Task: estimate the r2SCAN result for LuScO3 (lutetium scandate) (space group Pnma).
Answer: volume 11.9 Å³ per atom

Task: estimate the r2SCAN result for FeHfSi (space group Pnma).
Answer: volume 14.9 Å³ per atom

Q: What does r2SCAN give for TcGe2 (space group I4/mmm)?
A: The volume is 14.7 Å³ per atom.

Q: What does r²SCAN+rVV10 give for GaZn2Li4SbS8 (space group P1)?
A: The volume is 20.6 Å³ per atom.

Task: estimate the r2SCAN result for Al3AgK (space group I4mm).
Answer: volume 22.4 Å³ per atom

Task: estimate the r2SCAN result for LiGeB6 (space group Cmce).
Answer: volume 9.1 Å³ per atom

Task: estimate the r²SCAN+rVV10 result for MgAg2CaF6 (space group P21/c).
Answer: volume 13.2 Å³ per atom

Task: estimate the r2SCAN result for NiCu2Te2 (space group P21/m).
Answer: volume 18.9 Å³ per atom